Computed values

Formula  Space group  System  Functional  Remark  Result
Na2MnSnBr6  R3  neutral Br-on-Sn antisite, 40-atom cell, from the pure elements  GGA-PBEsol  -  ΔEf 2.15 eV
stannite copper zinc silicon sulfide  #121  point defect Ga_Zn, 1 in 4  GGA-PBEsol  doubtful  total spin magnetic moment of the cell 0.108 Bohr magnetons; highest spin magnetic moment among all atomic sites 0.025 Bohr magnetons
Nb5W4  #139  (100) surface, 9.7 Å film  r2SCAN+SOC  -  electron work function 3.96 eV
Hf2TiRu4Al  #47  -  r²SCAN  -  transverse sound velocity vt of the polycrystalline aggregate 3.106 km/s; Debye temperature ΘD from the average sound velocity 414.4 K
ordered Ta3W0.5Mo0.5  #139  -  EAM (force field)  without LO-TO splitting  highest Γ-point phonon frequency 203 cm-1
Cd4HgS4Se  #160  (11-20) surface, 6.2 Å film  HISS+SOC  -  calculated VBM–CBM gap 2.75 eV
Sc4AgGa2Al  #166  neutral point defect V_Ag, 32-atom cell, from the pure elements  GGA-PBEsol  -  ΔEf 1.04 eV
Mn3Sb  -  (111) film, about 9 Å thick, with Fe for the outermost Mn  PBEsol+SOC  -  electron work function 4.45 eV
TaW2B4  Immm  (100) surface, 7.7 Å film  TM  doubtful: it includes the strain energy of another functional's geometry  surface energy per unit area 3.65 J/m2
Ca3Ni7Zn2  #12  point defect In_Zn, 1 in 6  GGA-PBEsol  -  substitution energy 0.43 eV
211 MAX phase vanadium aluminum carbide  -  point defect Li_Al, 1 in 8  r²SCAN  -  average DOS within approximately ±0.4 eV of the Fermi level 0.551 states/eV per atom
MgCu2SiS2Se2  #42  -  HSE  -  incompressibility 69 GPa